| Crystal | Symmetry | Case | Functional | Remark | Result |
|---|---|---|---|---|---|
| GaSb0.6875As0.3125–GaAs heterointerface, coherently strained to (001)-oriented In0.235Ga0.765As | - | - | HSE06 + SOC | - | electron barrier from the first layer into the second -0.345 eV; hole barrier from the first layer into the second 0.661 eV; calculated first layer's gap 0.730 eV; calculated second layer's gap 1.05 eV |
| CaZrO3 (100) (Pnma)/CuGaSe2 (110) (I-42d) | - | - | r2SCAN+rVV10 with HSE06 band edges | - | valence offset (film less substrate) -3.08 eV; conduction offset (film less substrate) 1.19 eV |
| cubic Ti2C | #227 | temperature: 300 | Boltzmann equation in PET-MAD, on a structure that the potential relaxed and DFT didn't | - | mean width of the phonons, as a share of their frequency, at 300 K by the Boltzmann equation in a learned potential 0.55 %; share of the lattice thermal conductivity that is tunnelling between modes at 300 K by the Boltzmann equation in a learned potential 2.79 %; share of the heat-carrying phonons' scattering that is by four-phonon collisions at 300 K by the Boltzmann equation in a learned potential 1.8 %; free path beyond which half of the heat is carried at 300 K by the Boltzmann equation in a learned potential 80.1 nm |
| W (110) (Im-3m)/TmOI (001) (P4/nmm) interface | - | - | r2SCAN+rVV10 | this method failed a lab check: work of separation | work of separation 0.468 J/m² |
| Fm-3m Pt(110) on Pnma CaTiO3(010), fit 4 | - | - | r2SCAN+rVV10 | this method failed a lab check: work of separation | work of separation 1.70 J/m² |
| Ba2TiSnO6 | Amm2 | - | r2SCAN meta-GGA | - | volume 13.6 Å³ per atom |
| TaN (100) (Fm-3m) deposited on CaO (100) (Fm-3m), coincidence cell 2 | - | - | r2SCAN+rVV10 with HSE06 band edges | this method failed a lab check: a barrier's change between two metals on one substrate | electron barrier 1.70 eV; hole barrier 3.61 eV |
| WC (10-10) (P-6m2) deposited on BAs (110) (F-43m) | - | - | r2SCAN+rVV10 with HSE06 band edges | this method failed a lab check: a barrier's change between two metals on one substrate | electron barrier 0.690 eV; hole barrier 1.06 eV |
| antimonene monolayer supported on Sc (0001) | - | - | r2SCAN+rVV10 with HSE06 band edges | the sheet didn't stay whole; this method failed a lab check: a barrier's change between two contacts, against spectra | electron barrier 1.07 eV; hole barrier 0.403 eV |
| Fm-3m CaF2(111) on Fm-3m CaS(100) | - | - | r2SCAN+rVV10 | - | work of separation 0.516 J/m²; shortest distance across 2.25 Å; interface dipole -0.152 eV |
| spinel ZnIn2O4 | - | - | r2SCAN meta-GGA | - | formation energy -1.76 eV per atom |
| AlF3 (01-12) (R-3c)/BAs (110) (F-43m) | - | - | r2SCAN+rVV10 with HSE06 band edges | - | valence offset (film less substrate) -7.47 eV; conduction offset (film less substrate) 1.52 eV |
| hexagonal Hf2ZrO3 | #189 | - | r2SCAN meta-GGA | - | formation energy -2.81 eV per atom |
| HfC (100) (Fm-3m)/MgO (100) (Fm-3m) interface | - | - | r2SCAN+rVV10 | this method failed a lab check: work of separation | work of separation 0.625 J/m² |
| ZrGe2 (010) (Cmcm) deposited on TiO2 (112) (I4_1/amd) | - | - | r2SCAN+rVV10 with HSE06 band edges | this method failed a lab check: a barrier's change between two metals on one substrate | electron barrier 0.196 eV; hole barrier 3.40 eV |
| InAs (100) contacted by Ta | - | - | r2SCAN meta-GGA | - | interface energy -0.213 J/m² |
| Ga0.375In0.625As–Ga0.6875In0.3125As heterointerface, coherently strained to (001)-oriented In0.375Al0.625As | - | - | HSE06 + SOC | - | electron barrier from the first layer into the second 0.107 eV; hole barrier from the first layer into the second 0.0546 eV; calculated first layer's gap 0.557 eV; calculated second layer's gap 0.719 eV |
| tetragonal Sr(BF4)2 | #118 | - | r2SCAN meta-GGA | - | shear modulus 5 GPa; Young's modulus 14 GPa |
| NaCl (100) (Fm-3m)/BaO (100) (Fm-3m), coincidence cell 2 | - | - | r2SCAN+rVV10 with HSE06 band edges | - | valence offset (film less substrate) -2.80 eV; conduction offset (film less substrate) 0.655 eV |
| CuAlO2 (10-10) (P6_3/mmc)/TiO2 (100) (P4_2/mnm) interface | - | - | r2SCAN+rVV10 | - | work of separation 1.52 J/m²; shortest distance across 1.81 Å; interface dipole -0.946 eV |
| GaSe monolayer supported on TaS2 | - | - | r2SCAN+rVV10 with HSE06 band edges | this method failed a lab check: a barrier's change between two contacts, against spectra | electron barrier 2.43 eV; hole barrier 0.560 eV |
| CrGeTe3 (0001) (R-3)/Ge4As2Te7 (0001) (R-3m) interface | - | - | r2SCAN+rVV10 | - | work of separation 0.327 J/m²; shortest distance across 3.89 Å; interface dipole 0.311 eV |
| AlGaN2 (110) (Pmc2_1) [wurtzite (10-10)]/Nb2O5 (001) (C2/c), coincidence cell 3 | - | - | r2SCAN+rVV10 with HSE06 band edges | - | valence offset (film less substrate) 1.92 eV; conduction offset (film less substrate) 2.21 eV |
| Ir (100) (Fm-3m)/HfIr3 (100) (Pm-3m) interface, coincidence cell 2 | - | - | r2SCAN+rVV10 | - | work of separation 7.34 J/m²; shortest distance across 2.78 Å; contact potential 0.807 eV |